First-principles data

Q: What does r²SCAN molecular dynamics give for one impact of a neutral 5 eV Cl atom on a-SiO₂ surface at a free OH coverage of 1.4 per nm² (incident along the normal, on a line that passes 0.34 Å from O 0.6 Å below the top and 1.46 Å from Si 1.2 Å below the top, slab at 0 K, depths below the host's highest atom, negative above it) (remark: the total energy wasn't well conserved; one trajectory, not a mean; a learned potential made the glass)?
A: The projectile kinetic energy at 112.1 fs is 0.32 eV, the projectile kinetic energy at 152.6 fs is 0.26 eV, the projectile kinetic energy at 193.1 fs is 0.18 eV and the projectile kinetic energy at 233.6 fs is 0.13 eV.

Q: What does r²SCAN molecular dynamics give for one impact of a neutral 25 eV Ar atom on adsorbate-free monoclinic HfO₂(1̄11) (incident at 75° from the normal, on a line that passes 1.67 Å from Hf 0.9 Å below the top and 1.94 Å from O 0.4 Å below the top, slab at 0 K, depths below the host's highest atom, negative above it) (remark: the total energy wasn't well conserved; one trajectory, not a mean)?
A: The projectile kinetic energy at 170.4 fs is 23.48 eV.